Calculated properties

At the HSE06 (partly with r²SCAN force constants) + T-matrix and Boltzmann transport level, tantalum incorporated on the gallium sublattice (Ta(Ga)) in GaAs (q = +1, 1 unpaired spin, defect density 1e20 cm⁻³, without phonon-carrier scattering) (remark: the same calculation in r2SCAN missed its lab check on dopants that give free carriers; leaves out scattering by the defect's spin or reorientation; from a small supercell, whose images affect the defect strongly; rough, as its distortion may be an artifact of one k-point; the force constants are rough) shows a mean phonon-defect scattering rate from the mass change alone (0.5 THz) of 0.029 ns⁻¹, a mean phonon-defect scattering rate from the mass change alone (1 THz) of 0.74 ns⁻¹, a mean phonon-defect scattering rate from the mass change alone (1.5 THz) of 12 ns⁻¹, a mean phonon-defect scattering rate from the mass change alone (2 THz) of 64 ns⁻¹, a mean phonon-defect scattering rate from the mass change alone (3 THz) of 23 ns⁻¹ and a mean phonon-defect scattering rate from the mass change alone (4 THz) of 6.7 ns⁻¹.